WC run on MgYSc (P4/nmm) (remark: doubtful: it includes the strain energy of another functional's geometry) finished: ΔH_f = 0.00 eV per atom
DFT-HSE06 run on TiAu2Cu (P4/mmm), (110) surface, 6.3 Å film finished: density of states within about 0.2 eV of the Fermi energy = 0.370 states/eV per atom, electron spin polarization in an energy window around E_F = 8.24 %, largest single-site spin moment (m_max) = 1.044 μB
DFT-r2SCAN run on Zn2Hg3Se2Te3 (Cm) finished: D_calc = 7.042 g/cm³, mean nearest-neighbour (NN) spacing = 2.610 Å, unit-cell edge length a = 22.85 Å, b-axis lattice constant = 4.380 Å, cell length c = 6.231 Å, conventional-cell β = 105.7 deg
DFT (LDA) run on B20 NiSi, Zn substituting for Si (Zn_Si), 1 in 16 (remark: doubtful: the average over energy may be far from the value at the Fermi level itself, and can even change the other way) finished: density of states within about 0.4 eV of the Fermi energy = 0.334 states/eV per atom
DFT-HSE06 run on Hf4GaAsN2 (P-6m2), (11-20) face, 6.6 Å film (remark: doubtful: it includes the strain energy of another functional's geometry) finished: surface energy γ = 1.82 J/m²
MACE-MPA-0 (machine-learned potential) run on Sc3GaAl2N6 (P3m1), C substituting for N (C_N) (site 6 of 6), 1 in 18 finished: energy of substitution = 3.03 eV
optB88-vdW run on Ga2Al4N3As3 (P3m1) finished: density of states within about 0.4 eV of the Fermi energy = 0.084 states/eV per atom
DFT-r2SCAN run on Ca2LaZn3 (P4/mmm), (101) face, 10.3 Å film finished: mean nearest-neighbour (NN) spacing = 3.024 Å, vertical distance between the film's topmost and bottommost nuclei = 9.093 Å, closest atom–atom distance = 2.700 Å
DFT-HSE06 run on CsVS3 (P-1), (100) face, 10.3 Å film (remark: doubtful: this k-mesh is coarse for a metal) finished: E_vac − E_VBM = 4.62 eV
DFT-PBEsol run on Cu3AsS4 (P-43m), Te substituting for S (Te_S), 1 in 16 finished: density of states within about 0.4 eV of the Fermi energy = 0.417 states/eV per atom
DFT (LDA) run on SrNiF4 (Cmc21) (remark: not the ground state) finished: magnetic moment per atom = 0.33 μB/atom
DFT-r2SCAN run on BaIr2 (P4332), neutral Ir monovacancy (V_Ir), 24-atom cell (remark: doubtful: the cell's symmetry or starting geometry may have kept it from a lower structure) finished: density of states within about 0.4 eV of the Fermi energy = 0.679 states/eV per atom